Rb2C6O4Br2·2H2O (space group P2_1/c), (101) surface, Rb (out of RbC2O2H) termination above Br, a half-occupied layer of H, O, C, C2O2H (out of RbC2O2H), RbC2O2H, C, O, Br, 2 H, Br, O, C, RbC2O2H and RbC2O2H, from the bulk band edges by r2SCAN+rVV10 => CBM depth below vacuum 3.05 eV
Co4Ga (space group I4/m), (121) surface, ending in Co4Ga over Co4Ga by r²SCAN => vacuum work function 4.90 eV